DFT results

| formula | space group | functional | remark | result |
|---|---|---|---|---|
| SmYbS₃ | #63 | HSE06 | 4f levels left out | calculated minimum vertical gap between the valence and conduction bands 1.75 eV |
| CoAsO₄ | #109 | GW (G0W0 from r2SCAN) | - | calculated minimum vertical gap between the valence and conduction bands 2.17 eV; VBM quasiparticle weight Z 0.68; quasi-particle pole strength at the conduction band bottom 0.70; calculated Eg^SOC 2.12 eV; calculated minimum direct band gap with spin-orbit coupling 2.18 eV |
| C4H3N3O4Zn | Pca21 | HSE06 | - | calculated minimum vertical gap between the valence and conduction bands 3.35 eV; calculated Eg^SOC 3.35 eV |
| spurrite (Ca₅Si₂O₈(CO₃)) | - | HSE06 | - | calculated minimum vertical gap between the valence and conduction bands 6.42 eV; calculated Eg^SOC 6.39 eV |